DFT results

A neutral Sb-site vacancy in SbTe2 (P-3m1) (Sb-rich conditions) was studied in r2SCAN+rVV10, where its energy of formation equals 1.0 eV. A neutral Cu-site vacancy in Er4CuS3 (Cmmm) (Cu-rich conditions) was studied in DFT-r2SCAN, where its energy of formation equals 0.4 eV. A neutral Ni-site vacancy in SrNi2Ge (P63/mmc) (Ni-rich conditions) was studied in DFT-r2SCAN, where its energy of formation equals 0.6 eV. Within DFT-r2SCAN, a neutral Nb vacancy in Nb3Ga2 (P4/mbm) (Nb-rich) is found to have an energy of formation of 3.4 eV.